DFT results

Task: estimate the PET-MAD-S 1.6 (machine-learned potential) result for vacancy-ordered double perovskite cesium hafnium bromide (space group Fm-3m, no. 225).
Answer: mean atomic volume 36.1 Å³ per atom

Task: estimate the rVV10 result for Pd3S8Sb2 (space group P-3m1, no. 164).
Answer: formation energy from the elements -0.22 eV atom⁻¹

Task: estimate the PET-OMat-S (machine-learned potential) result for CoFePt (space group Pnma, no. 62) (lattice parameters set to FeCoNi values).
Answer: K_0 457 GPa

Q: What does DSH give for Cl2HgO2Pb2 (space group C2/m, no. 12)?
A: The calculated minimum direct band gap is 3.925 eV and the 50th-percentile optical transition energy is 8.052 eV.

Task: estimate the DFT-PBEsol result for Na2FeC5N6H4O3 (space group Pnnm, no. 58) ((001) plane strained biaxially by -1%).
Answer: strain energy 0.229 meV/atom and mean biaxial stress (tension positive) -0.229 GPa

Q: What does DFT (r2SCAN) give for CuAu-type IrNb (+2% strain along the [001] axis, no transverse cell relaxation)?
A: The density of states within about 0.2 eV of the Fermi energy is 0.824 states/eV per atom, the average v_F is 6.255 10⁵ m/s and the uniaxial tensile stress (negative in compression) is 8.949 GPa.

Q: What does WC give for Zr2Ti2CrN5 (space group Cm) (spins up-up-down) (remark: doubtful: it includes the strain energy of another functional's geometry)?
A: The total energy with respect to the solution started from parallel spins is 108.5 meV per Cr atom.

Q: What does hybrid DFT (HSE06) give for Hf2S7SeZr2 (space group Cm, no. 8) (at p = 4 GPa)?
A: The calculated band-gap energy is 0.86 eV.

Q: What does HSE06+D3 give for Al2Cu3GaSe6 (space group C2, no. 5)?
A: The mean atomic volume is 21.5 Å³ per atom.

Q: What does r2SCAN+D3(BJ)-ATM give for C3Hf4O (space group R-3m, no. 166)?
A: The formation energy from the elements is -1.56 eV atom⁻¹.

Q: What does DFT (r2SCAN) give for Cd5STe4 (space group C2/m)?
A: The formation energy from the elements is -0.44 eV atom⁻¹.

Task: estimate the PET-OMAD-S (machine-learned potential) result for AsMg6PbPd8 (space group P2/m, no. 10) (remark: without LO-TO splitting).
Answer: highest Γ-point phonon frequency 289 cm-1

Q: What does DFT (LDA) give for FeRh4AuGa2 (space group P4/mmm)?
A: The total magnetic moment per atom is 0.49 μB/atom.

Task: estimate the GFN1-xTB (tight binding) result for S3Se5SnW3 (space group P3m1, no. 156) (remark: doubtful: it relaxed to a cell whose proportions differ from the given one's by over 8%; without LO-TO splitting).
Answer: highest Γ-point phonon frequency 406 cm-1

Q: What does PET-OMat-S (machine-learned potential) give for Hg6Mg2S5Se3 (space group P3m1, no. 156)?
A: The G_Hill is 16.28 GPa, the Hill-averaged Young's modulus is 43.77 GPa, the elastic stiffness constant C11 is 70.06 GPa, the elastic stiffness constant C12 is 39.34 GPa, the elastic stiffness constant C13 is 31.50 GPa and the elastic stiffness constant C33 is 76.26 GPa.

Task: estimate the hybrid DFT (HSE06) result for Hg5P4Sr (space group P-3m1, no. 164).
Answer: calculated band-gap energy 0.00 eV

Q: What does DFT-PBEsol give for AlB4N5 (space group Imm2, no. 44)?
A: The calculated minimum direct band gap is 3.095 eV.

Task: estimate the v2-sregTM result for FeGaPt2 (space group I4/mmm, no. 139).
Answer: density of states within about 0.2 eV of the Fermi energy 0.390 states/eV per atom, average v_F 5.476 10⁵ m/s, near-E_F spin polarization -38.68 % and maximum local spin moment 2.963 μ_B

Q: What does DFT (LDA) give for Mn2Rh3Sb (space group P-3m1, no. 164)?
A: The density of states within about 0.2 eV of the Fermi energy is 0.643 states/eV per atom, the near-E_F spin polarization is -10.89 % and the maximum local spin moment is 3.831 μ_B.

Task: estimate the DFT (r2SCAN) result for AgAuNi2Se8 (space group C2/m, no. 12).
Answer: mass per unit volume 6.894 g/cm^3, average nearest-neighbor distance 2.413 Å, lattice parameter a 9.677 Å, cell length b 7.411 Å, unit-cell parameter c 8.449 Å and lattice angle β of the conventional cell 123.1 °

Q: What does DFT-PBEsol give for CMoSi2WY2 (space group Cm, no. 8) (+2% strain along the [001] axis, no transverse cell relaxation)?
A: The calculated band-gap energy is 0.00 eV.

Task: estimate the DFT (r2SCAN) result for AlAs2In4N3 (space group Cm, no. 8) (uniaxial strain ∥ [010]: -1%).
Answer: longest Al–neighbour distance in the first coordination sphere 2.029 Å and average Poisson strain 0.359 %

Q: What does SevenNet-l3i5 (machine-learned potential) give for CuGePSe (space group R3m) (+1.5% biaxial strain in the (10-10) plane, other dimensions held)?
A: The strain energy is 4.360 meV/atom and the mean biaxial stress (tension positive) is 2.148 GPa.

Q: What does DFT (r2SCAN) give for Co3Ir3Mo2 (space group Pm, no. 6) (uniaxial strain ∥ [100]: +0.5%)?
A: The longest Ir–neighbour distance in the first coordination sphere is 2.780 Å and the average Poisson strain is -0.131 %.